[r2SCAN+rVV10 shifted to the HSE06 gap] Cu2K2SeS in Amm2, #38: calculated onset energy in excess of the band gap Eg = 0.08 eV, direct optical absorption onset E_onset at 10 μm⁻¹ = 2.73 eV, coefficient of direct absorption for 589 nm light = 0.00 per μm, η_max of an ideal 0.5 μm thick solar cell (direct transitions only) = 9.7 %
[r2SCAN+rVV10 shifted to the HSE06 gap] GaBi3Te6 in Cmc21, #36: calculated onset energy in excess of the band gap Eg = 0.29 eV, direct optical absorption onset E_onset at 10 μm⁻¹ = 1.28 eV, coefficient of direct absorption for 589 nm light = 72 per μm, η_max of an ideal 0.5 μm thick solar cell (direct transitions only) = 18.3 %
[r2SCAN+U shifted to the HSE06 gap] Mn3SrO6 in Cc, #9: calculated onset energy in excess of the band gap Eg = 0.07 eV, direct optical absorption onset E_onset at 10 μm⁻¹ = 2.41 eV, coefficient of direct absorption for 589 nm light = 0.00 per μm, η_max of an ideal 0.5 μm thick solar cell (direct transitions only) = 15.4 %
[r2SCAN shifted to the HSE06 gap with spin–orbit coupling] PbCd2Rb4Ge in Amm2, #38: calculated onset energy in excess of the band gap Eg = 0.30 eV, direct optical absorption onset E_onset at 10 μm⁻¹ = 1.50 eV, coefficient of direct absorption for 589 nm light = 52 per μm, η_max of an ideal 0.5 μm thick solar cell (direct transitions only) = 10.4 %
[r2SCAN shifted to the HSE06 gap] TiAg2O3 in C2/c, #15: calculated onset energy in excess of the band gap Eg = 0.46 eV, direct optical absorption onset E_onset at 10 μm⁻¹ = 3.64 eV, coefficient of direct absorption for 589 nm light = 0.00 per μm, η_max of an ideal 0.5 μm thick solar cell (direct transitions only) = 4.7 %
[r2SCAN+U shifted to the HSE06 gap] MoSnGaO6 in P42nm, #102: calculated onset energy in excess of the band gap Eg = 0.88 eV, direct optical absorption onset E_onset at 10 μm⁻¹ = 3.44 eV, coefficient of direct absorption for 589 nm light = 0.00 per μm, η_max of an ideal 0.5 μm thick solar cell (direct transitions only) = 6.0 %
[r2SCAN+rVV10 shifted to the HSE06 gap] Ho3SmK4Se8 in R-3m, #166 (remark: 4f levels left out): calculated onset energy in excess of the band gap Eg = 0.75 eV, direct optical absorption onset E_onset at 10 μm⁻¹ = 3.56 eV, coefficient of direct absorption for 589 nm light = 0.00 per μm, η_max of an ideal 0.5 μm thick solar cell (direct transitions only) = 1.8 %
[r2SCAN shifted to the HSE06 gap] PaNS in P4/nmm, #129: calculated onset energy in excess of the band gap Eg = 0.67 eV, direct optical absorption onset E_onset at 10 μm⁻¹ = 1.82 eV, coefficient of direct absorption for 589 nm light = 22 per μm, η_max of an ideal 0.5 μm thick solar cell (direct transitions only) = 12.4 %
[r2SCAN+rVV10 shifted to the HSE06 gap] Ag6Br5Cl in P3m1: calculated onset energy in excess of the band gap Eg = 0.12 eV, direct optical absorption onset E_onset at 10 μm⁻¹ = 4.23 eV, coefficient of direct absorption for 589 nm light = 0.00 per μm, η_max of an ideal 0.5 μm thick solar cell (direct transitions only) = 12.7 %
[r2SCAN shifted to the HSE06 gap] Cu10Te4S13 in Cm, #8: calculated onset energy in excess of the band gap Eg = 0.31 eV, direct optical absorption onset E_onset at 10 μm⁻¹ = 1.70 eV, coefficient of direct absorption for 589 nm light = 27 per μm, η_max of an ideal 0.5 μm thick solar cell (direct transitions only) = 23.4 %
[r2SCAN shifted to the HSE06 gap] NaPb2ScO6 in R3: calculated onset energy in excess of the band gap Eg = 0.07 eV, direct optical absorption onset E_onset at 10 μm⁻¹ = 2.67 eV, coefficient of direct absorption for 589 nm light = 1.3 per μm, η_max of an ideal 0.5 μm thick solar cell (direct transitions only) = 19.8 %
[r2SCAN+U shifted to the HSE06 gap] CuMn2(PO4)3 in P-1: calculated onset energy in excess of the band gap Eg = 0.09 eV, direct optical absorption onset E_onset at 10 μm⁻¹ = 3.03 eV, coefficient of direct absorption for 589 nm light = 0.00 per μm, η_max of an ideal 0.5 μm thick solar cell (direct transitions only) = 9.4 %
[r2SCAN+rVV10 shifted to the HSE06 gap] CuKSbBr6 in C2, #5: calculated onset energy in excess of the band gap Eg = 0.11 eV, direct optical absorption onset E_onset at 10 μm⁻¹ = 3.98 eV, coefficient of direct absorption for 589 nm light = 1.9 per μm, η_max of an ideal 0.5 μm thick solar cell (direct transitions only) = 21.9 %
[r2SCAN+rVV10 shifted to the HSE06 gap] Rb2HfSeS2 in Cmcm: calculated onset energy in excess of the band gap Eg = 0.12 eV, direct optical absorption onset E_onset at 10 μm⁻¹ = 3.09 eV, coefficient of direct absorption for 589 nm light = 0.00 per μm, η_max of an ideal 0.5 μm thick solar cell (direct transitions only) = 8.4 %
[r2SCAN+rVV10 shifted to the HSE06 gap] RbHoTe2 in R-3m (remark: 4f levels left out): calculated onset energy in excess of the band gap Eg = 1.01 eV, direct optical absorption onset E_onset at 10 μm⁻¹ = 3.03 eV, coefficient of direct absorption for 589 nm light = 0.00 per μm, η_max of an ideal 0.5 μm thick solar cell (direct transitions only) = 3.0 %
[r2SCAN+rVV10 shifted to the HSE06 gap] Bi3AsTe6 in R3m, #160: calculated onset energy in excess of the band gap Eg = 0.16 eV, direct optical absorption onset E_onset at 10 μm⁻¹ = 1.21 eV, coefficient of direct absorption for 589 nm light = 110 per μm, η_max of an ideal 0.5 μm thick solar cell (direct transitions only) = 18.9 %